Simulation summary

| Formula | System | Functional | Remark | Dissociation energy into 2 separate interstitial H atoms 4.7 Å into amorphous InGaZnO4 (positive if bound), Fermi level at the conduction band minimum of amorphous InGaZnO4 [eV] |
|---|---|---|---|---|
| defect complex V_O + 2 H near the heterointerface of an amorphous Al2O3 film on amorphous InGaZnO4 | distance from interface 1 into the amorphous InGaZnO4: 0.2 Å | HSE06 | one site in one model; a lower structure may be missing; includes a wider rearrangement of the stack; not checked against measurements | -0.98 |